DFT results

1. As₃Gd₅O₅Zn₂ (P3m1): a learned potential, on a structure that the potential relaxed and DFT didn't volume of the MLFF-optimized structure without DFT optimization 17.18 Å³ per atom, energy of formation ΔEf from a machine-learned interatomic potential at the geometry optimized with that potential rather than DFT -2.524 eV/atom, ΔE_MLIP vs. competing phases (MLIP-relaxed, not DFT-relaxed) 59 meV per atom
2. ordered TiGe₀.₂₅Si₀.₇₅ (P2₁/m): anisotropic Eliashberg theory in r2SCAN anisotropic Migdal–Eliashberg critical temperature Tc calculated with r²SCAN 0.0 K
3. BiO₇Sr₄ (P2₁): Boltzmann equation in the hybrid HSE06 (remark: without scattering by spins) ratio of κL along the most conductive direction to that along the least conductive at room temperature (Boltzmann transport, HSE06) 1.21, phonon thermal conductivity κph in the direction where it is lowest, from the Boltzmann equation with HSE06 at room temperature 1.50 W/(m·K), orientation-averaged phonon thermal conductivity at room temperature calculated with the HSE06 hybrid functional 1.7 W/(m·K)
4. ordered CaSn₀.₅Si₀.₅O₂I (P-1): r2SCAN+rVV10 atomic volume 21.5 Å³ per atom